Simulation summary

formula; system; functional; remark; result
bare Ru(0001); "reaction [C6H6N]* + HfCp2Me2 → Me* + [C6H6N]Hf(C5H5)2Me* (HfCp2Me2 = bis(cyclopentadienyl)dimethylhafnium) at a full inhibitor layer of aniline (bound by aniline → C6H6N* + ½ H2; 1.9 per nm²), 1.57 nm² cell"; optB88-vdW//r²SCAN+rVV10; "not checked against measurements; from a constrained structure, not a true saddle"; "transition-state energy relative to the separated reactants -0.60 eV; activation energy from the adsorbed state 0.33 eV"
amorphous HfO2 with 6.7×10¹⁴ OH/cm²; "reaction C5H9O2* + H2O → tBuCOOH + OH* at a full inhibitor layer of pivalic acid (bound by tBuCOOH + OH* → C5H9O2* + H2O; 3.3 per nm²), simulation cell cross-section 1.19 nm²"; optB88-vdW//r²SCAN+rVV10; "r2SCAN+rVV10 missed its lab check on layers' densities and losses; a higher saddle may lie on the way; one patch of a glass that a learned potential made"; transition-state energy relative to the separated reactants 0.22 eV
pristine W(110); "reaction MoO2Cl2 → MoOCl2* + O* at a full inhibitor layer of butanethiol (bound by BuSH → C4H9S* + ½ H2; 6.1 per nm²), simulation cell cross-section 1.48 nm²"; rev-vdW-DF2//r²SCAN+rVV10; "not checked against measurements; the inhibitors move aside, over an unknown barrier; the top may be a constrained point on the way into the layer"; "transition-state energy relative to the separated reactants 2.35 eV; inhibitor-induced shift in transition-state energy (inhibited minus uninhibited surface, each at its best site) 6.73 eV"